DFT results

Crystal; Space group; Case; Functional; Remark; Result
InGaZnO4; P2/m; Hf on In's site next to a vacancy of Ga, with its cations ordered, in its lowest form at each charge; DFT-HSE06; "the supercell may bias an open shell's anisotropy; not checked against measurements"; "∂E^f/∂ε_biax, (001) plane, tensile ε > 0, q = -1, EF = VBM -129 meV/%; strain sensitivity of the charged-state formation energy at the VBM, q = -1, uniaxial tensile stress along [100], signed per unit tensile strain -16 meV/%"
monoclinic HfO2; P21/c, #14; hafnium-site gold, in its lowest form at each charge; HSEsol; "the supercell may bias an open shell's anisotropy; not checked against measurements"; "∂E^f/∂ε_biax, (001) plane, tensile ε > 0, q = +2, EF = VBM 81 meV/%; strain sensitivity of the charged-state formation energy at the VBM, q = +2, uniaxial tensile stress along [100], signed per unit tensile strain 88 meV/%"
monoclinic ZrO2; P21/c, #14; zirconium vacancy defect adjacent to an oxygen vacancy defect, in its lowest form at each charge; DFT-r2SCAN; "the supercell may bias an open shell's anisotropy; not checked against measurements"; "∂E^f/∂ε_biax, (001) plane, tensile ε > 0, q = -3, EF = VBM -138 meV/%; strain sensitivity of the charged-state formation energy at the VBM, q = -3, uniaxial tensile stress along [100], signed per unit tensile strain -158 meV/%"
GaAs; -; arsenic vacancy defect adjacent to gallium-site boron, in its lowest form at each charge; DFT-HSE06; -; "∂E^f/∂ε_biax, (001) plane, tensile ε > 0, q = +3, EF = VBM -43 meV/%; dE_f/dε for uniaxial stress ∥ [110] (ε > 0 in tension, q = +3, EF = E_VBM, min. over orientations) -44 meV/%; max. dE_f/dε over orientations (uniaxial stress ∥ [110], tensile ε > 0, q = +3, EF = E_VBM) 2 meV/%"
beta-Si3N4; -; silicon-site silver, in its lowest form at each charge; DFT-HSE06; "the supercell may bias an open shell's anisotropy; not checked against measurements"; "∂E^f/∂ε_biax, (001) plane, tensile ε > 0, q = -1, EF = VBM -221 meV/%; dE_f/dε for uniaxial stress ∥ [100] (ε > 0 in tension, q = -1, EF = E_VBM, min. over orientations) -96 meV/%; max. dE_f/dε over orientations (uniaxial stress ∥ [100], tensile ε > 0, q = -1, EF = E_VBM) -12 meV/%"
sapphire (Al2O3); -; aluminum-site zinc, in its lowest form at each charge; DFT-r2SCAN; "the supercell may bias an open shell's anisotropy; not checked against measurements"; "∂E^f/∂ε_biax, (001) plane, tensile ε > 0, q = +1, EF = VBM -23 meV/%; strain sensitivity of the charged-state formation energy at the VBM, q = +1, uniaxial tensile stress along [100], signed per unit tensile strain -8 meV/%"
quartz (SiO2); P3221, #154; copper interstitial adjacent to silicon-site carbon, in its lowest form at each charge; DFT-HSE06; "the supercell may bias an open shell's anisotropy; not checked against measurements"; "∂E^f/∂ε_biax, (001) plane, tensile ε > 0, q = +2, EF = VBM 33 meV/%; dE_f/dε for uniaxial stress ∥ [100] (ε > 0 in tension, q = +2, EF = E_VBM, min. over orientations) -7 meV/%; max. dE_f/dε over orientations (uniaxial stress ∥ [100], tensile ε > 0, q = +2, EF = E_VBM) 44 meV/%"
MgO; -; oxygen-site phosphorus, in its lowest form at each charge; DFT-HSE06; "the supercell may bias an open shell's anisotropy; not checked against measurements"; "slope of the defect formation energy versus biaxial strain in the (001) plane (tensile positive) for charge state 0 -294 meV/%; dE_f/dε for uniaxial stress ∥ [110] (ε > 0 in tension, q = 0, min. over orientations) -168 meV/%; strain derivative of the defect formation energy for uniaxial stress along [110] (tensile strain positive), charge state 0, maximum over defect orientations -112 meV/%"